Simulation summary

Compound  Space group  Case  Method  Remark  Result
MnRh$_4$CuGa$_2$  P4/mmm  -  PET-OMat-S (machine-learned potential)  -  lowest zone-center optical phonon frequency (negative if imaginary) 85.35 cm^-1
W5Se2  I4/mmm  -  HSE06+D3(BJ)  -  lowest zone-center optical phonon frequency (negative if imaginary) 56.80 cm^-1
Ti$_3$Fe$_2$Co  Cm  -  MACE-MPA-0 (machine-learned potential)  -  lowest zone-center optical phonon frequency (negative if imaginary) 111.3 cm^-1
HfTa2N  P4/nmm  -  r2SCAN  -  lowest zone-center optical phonon frequency (negative if imaginary) 74.73 cm^-1
alpha-manganese(II) sulfate  -  -  r2SCAN  doubtful  lowest zone-center optical phonon frequency (negative if imaginary) 100.1 cm^-1
Zr$_3$In$_2$Ga  P4/mmm  -  PET-OMat-S (machine-learned potential)  -  lowest zone-center optical phonon frequency (negative if imaginary) 70.15 cm^-1
Cs$_2$PdF$_3$I  Amm2  -  PET-MAD-S 1.6 (machine-learned potential)  -  lowest zone-center optical phonon frequency (negative if imaginary) 50.37 cm^-1
Mn3SO8  P2  -  SevenNet-l3i5 (machine-learned potential)  not the ground state  lowest zone-center optical phonon frequency (negative if imaginary) 62.17 cm^-1
Mg$_2$GeTe$_4$  I$\bar{4}$2m  -  SevenNet-l3i5+D3(BJ) (machine-learned potential)  doubtful: it relaxed to a cell whose proportions differ from the given one's by over 8%  lowest zone-center optical phonon frequency (negative if imaginary) 55.44 cm^-1
NaAg$_2$ScCl$_6$  R3  -  PBEsol  -  lowest zone-center optical phonon frequency (negative if imaginary) 36.25 cm^-1; mean electronic dielectric constant ε$_∞$ 3.887; long-wavelength index of refraction (isotropic average) 1.972; Δn (n$_e$ − n$_o$) -0.032
Ba$_3$Ag$_2$P$_4$  C2/m  -  PET-MAD-S 1.6 (machine-learned potential)  -  lowest zone-center optical phonon frequency (negative if imaginary) 57.40 cm^-1
Pb$_4$CdSe$_3$Te$_2$  R$\bar{3}$m  -  PET-OMat-S (machine-learned potential)  -  lowest zone-center optical phonon frequency (negative if imaginary) 19.87 cm^-1
LuNi$_2$  Fd$\bar{3}$m  on the lattice of ScNi2  SevenNet-l3i5 (machine-learned potential)  -  lowest zone-center optical phonon frequency (negative if imaginary) 124.0 cm^-1
Li4HfS4  I-42m  -  PBEsol  -  lowest zone-center optical phonon frequency (negative if imaginary) 112.6 cm^-1; mean electronic dielectric constant ε$_∞$ 3.980; long-wavelength index of refraction (isotropic average) 1.995; Δn (n$_e$ − n$_o$) -0.005
Cd2Hg2ZnTe5  I-4m2  -  PBEsol  -  lowest zone-center optical phonon frequency (negative if imaginary) 19.67 cm^-1
PrSeCl  P4/nmm  -  PBEsol  -  lowest zone-center optical phonon frequency (negative if imaginary) 68.23 cm^-1